Calculated properties

When an additional Ta atom in organosilicate glass (SiCOH) with a 25% fraction of CH2 bridging groups (q = +2, ensemble mean over amorphous models, lowest-energy site in each) is calculated with r²SCAN (remark: this method missed its lab check; the glass is a bond-switching model), the shortest Ta–X distance (X = any atom) is 1.73 Å.